{"compound": "Ca2ScIn2GaO8", "space_group": "Pmc21", "method": "hybrid DFT (HSE06)", "magnetization M [μB/atom]": 0.00}
{"compound": "InMo3Se6", "space_group": "Amm2", "method": "DFT (r2SCAN)", "remark": "the magnetic order is undecided", "magnetization M [μB/atom]": 0.03}
{"compound": "AuInSiTe4", "space_group": "C2", "method": "DFT (r2SCAN)", "magnetization M [μB/atom]": 0.00}
{"compound": "ordered Li3Sc0.5Ga0.5N2", "space_group": "I213", "method": "DFT (r2SCAN)", "magnetization M [μB/atom]": 0.00}
{"compound": "InPb", "space_group": "P63/mmc", "method": "DFT (r2SCAN)", "magnetization M [μB/atom]": 0.00}
{"compound": "ordered Sn0.5Ge0.5B3", "space_group": "Imma", "method": "hybrid DFT (HSE06)", "magnetization M [μB/atom]": 0.00}
{"compound": "CsPaO3", "space_group": "Pm-3m", "method": "hybrid DFT (HSE06)", "magnetization M [μB/atom]": 0.00}
{"compound": "TiVRe2", "space_group": "Fm-3m", "method": "DFT (r2SCAN)", "magnetization M [μB/atom]": 0.00}
{"compound": "Sr2AlTaN4", "space_group": "I-4", "method": "hybrid DFT (HSE06)", "magnetization M [μB/atom]": 0.00}
{"compound": "CoAl(BO3)2", "space_group": "P2/c", "method": "r2SCAN+U", "magnetization M [μB/atom]": 0.00}
{"compound": "TlPS4", "space_group": "I-4", "method": "r2SCAN+rVV10", "magnetization M [μB/atom]": 0.00}
{"compound": "BaHfS3", "space_group": "P63/mmc", "method": "DFT (r2SCAN)", "magnetization M [μB/atom]": 0.00}